{"formula": "clean (-111) face of HfO2 in the monoclinic phase", "case": "Cl atom (in Cl2Si; bonded to Si, and to Hf of the surface) of the adsorbed product of the step SiCl3* → SiCl2* + Cl* (earlier: Si2Cl6 dissociates at its bond to SiCl3; SiCl3 = trichlorosilyl), surface coverage 0.76 nm⁻²", "xc": "PBEsol ΔSCF on r2SCAN+rVV10 geometries", "remark": "its lab check passed, but had no case like this; the product may have lower forms", "core-level Cl 2p3/2 binding energy (from the vacuum level of the adsorbate-free surface, calibrated to one measured line) [eV]": 205.41}
{"formula": "gas-phase silylation reaction CuI + SiHCl3 → Cu(SiCl3) + HI", "xc": "transition-state theory with Eckart tunneling on PW6B95-D3(BJ)//ωB97X-D3(BJ)", "remark": "not checked against measurements", "log10 of the rate constant in cm³ molecule⁻¹ s⁻¹ (100 °C, high-pressure limit)": -23.9, "log10 of the rate constant in cm³ molecule⁻¹ s⁻¹ (200 °C, high-pressure limit)": -21.6, "log10 of the rate constant in cm³ molecule⁻¹ s⁻¹ (300 °C, high-pressure limit)": -20.1, "log10 of the rate constant in cm³ molecule⁻¹ s⁻¹ (400 °C, high-pressure limit)": -19.1}
{"formula": "(0001)-oriented wurtzite AlN between shorted (111)-oriented platinum electrodes", "case": "8 cation planes thick, fcc Pt strained to fit the film, abrupt single-domain model, with 2/3 N added for each outermost cation at its top interface, polarized toward the top interface", "xc": "LDA on r2SCAN+rVV10 geometries", "remark": "not checked against measurements; an electrode reconstructed", "out-of-plane electric field in the film (negative if it opposes the polarization) [MV/cm]": -1.3}
{"formula": "monoclinic (P21/c) Hf0.5Zr0.5O2 with Al on 3.12% of the cation sites, Gd on 3.12% of the cation sites and compensating vacancies on 1.56% of the O sites", "case": "stress-free, one quasi-random Hf15Zr15AlGdO63 cell", "xc": "r2SCAN+rVV10", "mean static permittivity (at fixed strain)": 18.5, "lowest principal static permittivity (at fixed strain)": 15.6, "middle principal static permittivity (at fixed strain)": 19.5, "highest principal static permittivity (at fixed strain)": 20.3}